Simulation summary

| compound | symmetry | case | functional | calculated band gap [eV] |
|---|---|---|---|---|
| ScAuZnAl | F-43m, cubic | - | GGA-PBEsol | 0.00 |
| RbNbCl6 | R-3m, rhombohedral | - | GGA-PBEsol | 1.92 |
| HfCuSi2 | - | (100) film, about 7 Å thick, with Au for the outermost Cu | HSE | 0.00 |
| Ca2Pt2Pd2P3 (100) surface | I-4m2, tetragonal | 8.2 Å film | HSE | 0.00 |